formula	symmetry	case	functional	remark	result
orthorhombic ordered AlP0.5As0.25Sb0.25	Pmm2	-2% strain applied along the [010] axis	DFT-LDA	-	energy relative to the unstrained structure 3.202 meV per atom; uniaxial tensile stress (negative in compression) -2.292 GPa
Cd2ZnCl6	-	2D sheet, strained +3.6% along both in-plane axes	WC	-	energy relative to the unstrained structure 14.51 meV per atom; avg. in-plane σ2D (tension > 0) 1.518 N/m
InGa3Te2Se2	P3m1	-2.4% biaxial strain in the (0001) plane	PBE+D3(BJ)	-	energy relative to the unstrained structure 9.789 meV per atom; half-trace of the in-plane stress tensor (compression negative) -2.331 GPa
TiWO5	Pmm2	+1.6% uniaxial strain along [010]	DFT (r2SCAN)	-	energy relative to the unstrained structure 2.187 meV per atom; uniaxial tensile stress (negative in compression) 3.588 GPa
rhombohedral ordered Cs0.5K0.5Cl	R-3m	+1% equibiaxial strain in (0001), other strain components zero	DFT (PBE)	-	energy relative to the unstrained structure 0.315 meV per atom; half-trace of the in-plane stress tensor (compression negative) 0.294 GPa
cubic Ba2ZrPbO6	Fm-3m	-3% (001) biaxial strain	DFT (PBEsol)	-	energy relative to the unstrained structure 29.07 meV per atom; half-trace of the in-plane stress tensor (compression negative) -10.83 GPa
α-quartz SiO2	P3121	+2.25% biaxial strain in the (0001) plane, other dimensions held	PET-OMAD-S (machine-learned potential)	-	energy relative to the unstrained structure 3.317 meV per atom; half-trace of the in-plane stress tensor (compression negative) 1.727 GPa
trigonal ordered W0.75Mo0.25S1.75Se0.25	P3m1	+1% (0001) biaxial strain	GFN1-xTB (tight binding)	-	energy relative to the unstrained structure 2.352 meV per atom; half-trace of the in-plane stress tensor (compression negative) 2.136 GPa
trigonal Mg2ZnO3	P-3m1	-0.8% (0001) biaxial strain	PET-OMat-S (machine-learned potential)	-	energy relative to the unstrained structure 1.397 meV per atom; half-trace of the in-plane stress tensor (compression negative) -2.877 GPa
orthorhombic germanium oxide (GeO2)	Pccn	+4.5% equibiaxial strain in (001), other strain components zero	rigid-ion Morse (force field)	-	energy relative to the unstrained structure 46.48 meV per atom; half-trace of the in-plane stress tensor (compression negative) 9.207 GPa
monoclinic ordered PtNiSi0.5Ge1.5	Pm	+3% (001) biaxial strain	PET-OMat-S (machine-learned potential)	-	energy relative to the unstrained structure 15.19 meV per atom; half-trace of the in-plane stress tensor (compression negative) 5.214 GPa
tetragonal TiSi2C3	I-4m2	+2% (001) biaxial strain	DFT (r2SCAN)	-	energy relative to the unstrained structure 9.712 meV per atom; half-trace of the in-plane stress tensor (compression negative) 6.727 GPa
3C-carborundum	F-43m	+2.4% strain applied along the [001] axis	GFN1-xTB (tight binding)	-	energy relative to the unstrained structure 4.972 meV per atom; uniaxial tensile stress (negative in compression) 5.978 GPa
monoclinic ordered Hf0.25Ti0.75O2	Cm	-2.25% equibiaxial strain in (001), other strain components zero	GFN1-xTB (tight binding)	-	energy relative to the unstrained structure 11.45 meV per atom; half-trace of the in-plane stress tensor (compression negative) -7.711 GPa
rhombohedral ordered In0.5Ga0.5Sb0.75P0.25	R3m	uniaxial [11-20] strain of +4.5%, laterally clamped	r2SCAN+D4	doubtful	energy relative to the unstrained structure 15.94 meV per atom
HfTi3VN5	Cm	+1% biaxial strain in the (100) plane	MACE-MPA-0 (machine-learned potential)	-	energy relative to the unstrained structure 2.755 meV per atom; half-trace of the in-plane stress tensor (compression negative) 4.411 GPa
L10 AuCu	-	+1% (001) biaxial strain	EAM (force field)	-	energy relative to the unstrained structure 0.444 meV per atom; half-trace of the in-plane stress tensor (compression negative) 0.458 GPa
cubic tungstic oxide	-	+0.75% (001) biaxial strain	PET-OMat-S (machine-learned potential)	-	energy relative to the unstrained structure 3.042 meV per atom; half-trace of the in-plane stress tensor (compression negative) 4.454 GPa
tin(IV) oxide (SnO2)	-	2D sheet, uniaxial strain of +2% in the sheet plane, transverse to the shortest primitive vector, no Poisson relaxation	PET-OMat-S (machine-learned potential)	-	energy relative to the unstrained structure 4.521 meV per atom; in-plane uniaxial stress (+ tensile, − compressive) 2.359 N/m
monoclinic SrGa2As2	P2_1/c	-2% (001) biaxial strain	DFT (PBEsol)	-	energy relative to the unstrained structure 3.494 meV per atom; half-trace of the in-plane stress tensor (compression negative) -1.116 GPa
tetragonal Mn3Fe3Sn2N2	P-4m2	+1.6% equibiaxial strain in (100), other strain components zero	PET-OMat-S (machine-learned potential)	-	energy relative to the unstrained structure 4.749 meV per atom; half-trace of the in-plane stress tensor (compression negative) 4.034 GPa
tetragonal LuScO2Br2	P4mm	-3.6% (001) biaxial strain	PBE+D3(BJ)	-	energy relative to the unstrained structure 31.90 meV per atom; half-trace of the in-plane stress tensor (compression negative) -7.984 GPa
orthorhombic CuBiSeCl2	Cmcm	+0.8% (001) biaxial strain	r2SCAN+D3(BJ)	-	energy relative to the unstrained structure 0.340 meV per atom; half-trace of the in-plane stress tensor (compression negative) 0.447 GPa
hexagonal VMoN2	P-6m2	uniaxial [11-20] strain of +1.5%, laterally clamped	MACE-MPA-0 (machine-learned potential)	-	energy relative to the unstrained structure 3.331 meV per atom; uniaxial tensile stress (negative in compression) 7.475 GPa
rhombohedral ordered Cd0.25Zn0.75O	R3m	+0.75% (0001) biaxial strain	MACE-MPA-0+D3(BJ) (machine-learned potential)	-	energy relative to the unstrained structure 0.868 meV per atom; half-trace of the in-plane stress tensor (compression negative) 1.399 GPa
Hf2TiS6	-	2D sheet, strained +1% along both in-plane axes	vdW-DF	-	energy relative to the unstrained structure 2.276 meV per atom; avg. in-plane σ2D (tension > 0) 0.935 N/m
tetragonal Sr2HfSnO6	I4/m	-2% (001) biaxial strain	DFT (PBEsol)	-	energy relative to the unstrained structure 10.71 meV per atom; half-trace of the in-plane stress tensor (compression negative) -6.347 GPa
monoclinic Ni2PI	Cm	+3.6% equibiaxial strain in (001), other strain components zero	PET-MAD-S 1.6 (machine-learned potential)	-	energy relative to the unstrained structure 34.05 meV per atom; half-trace of the in-plane stress tensor (compression negative) 7.962 GPa
tetragonal ordered Sn0.5Ge0.5O	P4/nmm	+1.5% (001) biaxial strain	rev-vdW-DF2	-	energy relative to the unstrained structure 3.700 meV per atom; half-trace of the in-plane stress tensor (compression negative) 2.653 GPa
trigonal SnSSe	P-3m1	-2.4% (0001) biaxial strain	PBE+D3(BJ)	-	energy relative to the unstrained structure 12.04 meV per atom; half-trace of the in-plane stress tensor (compression negative) -3.474 GPa
orthorhombic GaAlAsBi	I2_12_12_1	+2% (001) biaxial strain	DFT (r2SCAN)	-	energy relative to the unstrained structure 5.747 meV per atom; half-trace of the in-plane stress tensor (compression negative) 1.679 GPa
tetragonal ordered Ba0.5Sr0.5TiO3	I4mm	+1% strain applied along the [100] axis	DFT (PBEsol)	-	energy relative to the unstrained structure 0.971 meV per atom; uniaxial tensile stress (negative in compression) 2.694 GPa